When SeSn$_{3}$Zr$_{5}$ in #193 ((0001) biaxial strain, ε = +1.6%) is calculated with DFT-PBEsol, the computed band gap is 0.00 eV.
We ran LDA+U on NaKTaNbO6 in R3 and found that its electron effective mass m* is 0.53 m_0.
When AlAuF$_{6}$Rb$_{2}$ in #225 is calculated with TPSS, the volume per atom is 16.3 Å³/atom.
When Al5GaN6 in P4/mmm is calculated with PET-OMAD-S (machine-learned potential), the volume per atom is 8.5 Å³/atom.